HSE06 + spin-orbit coupling run on SrGe3S4 (Pm), electrons finished: absolute Seebeck coefficient S(T = 300 K) at doping level N = 1e+18 cm⁻³ = -421 μV K⁻¹, absolute Seebeck coefficient S(T = 300 K) at doping level N = 1e+19 cm⁻³ = -227 μV K⁻¹, absolute Seebeck coefficient S(T = 300 K) at doping level N = 1e+20 cm⁻³ = -58 μV K⁻¹